Calculated properties

RPBE predicts that off-center O_Si in orthorhombic PtSi (platinum silicide) (space group Pnma) (remark: not checked against measurements; a lower pair with a displaced host atom isn't counted; the crystal distorts easily, so it may depend on the cell; may depend on the cell's size; only metastable, as the same atoms are lower as a pair) has an E_f − E_f,min for O sites, Pt-rich limit bounded by zero native defect formation energy of 1.46 eV, an E_f − E_f,min for O sites, Si-rich limit bounded by zero native defect formation energy of 2.61 eV and a ΔEf relative to the most stable O site (midpoint chemical potentials) of 2.04 eV.